First-principles data

As substituting for P in RbPS3 (Immm) (1 in 8) was studied in DFT-PBEsol, where its computed widest band gap in the vicinity of the Fermi level equals 1.368 eV and its computed energy separation between the highest filled and lowest empty states equals 1.368 eV.
Within AM05, As substituting for S (next to 3 Cd and 3 Pb) in Pb3CdS2Se2 (R3m) (1 in 8) (remark: doubtful: the moment doesn't fit the electron count, so bands are partly filled on this k-mesh) is found to have a total spin moment per cell of 0.816 Bohr magnetons and a maximum local spin moment of 0.119 Bohr magnetons.
Within PBEsol+SOC, the (100) surface of Rb2CrCl4 (I4/mmm) (5.0 Å film) is found to have a maximum local spin moment of 3.624 Bohr magnetons and a largest single-atom μ_orb (magnitude) of 0.038 Bohr magnetons.
Within optPBE-vdW, ScRhCoSi2(100) surface (I-4m2, tetragonal) (7.7 Å thick film) is found to have a vacuum work function of 4.6 eV.
Within DFT-PBEsol, Fe_{Ta}[0] in Ba2FeTaO6 (barium iron tantalate) (Fm-3m, cubic) (relative to the pure elements, supercell of 40 atoms) (remark: not the ground state) is found to have a ΔEf of 6.7 eV.
Within DFT-PBEsol, the (101) surface of Hf5Fe4Al (P4/mmm) (12.2 Å film) is found to have a computed bandgap of 0.0 eV.
Within DFT-r2SCAN, tetragonal thallium monosulfide(100) surface (I4/mcm, tetragonal) (3.8 Å thick film) is found to have a computed bandgap of 1.4 eV. In experiments on bulk TlS (I4/mcm), the band gap is 0.9 eV.
Within DFT-r2SCAN, Cd_{Fe} in fcc iron (site fraction 1/27) is found to have a density of states N(E) averaged over approximately EF ± 0.4 eV of 0.846 states/eV per atom, a spin polarization P close to the Fermi level of -69.87 %, a total spin moment per cell of 73.61 Bohr magnetons and a maximum local spin moment of 2.957 Bohr magnetons.